First-principles data

## Hf [P6$_{3}$/mmc], Al diffusion via vacancies, substitutional on the Hf site, paired with V_Hf
PBEsol on r²SCAN geometries results
remark: the same calculation in r2SCAN missed its lab check on differences between solutes
activation energy of diffusion with equilibrium vacancies: 3.39 eV
activation energy of diffusion at a fixed vacancy concentration: 1.04 eV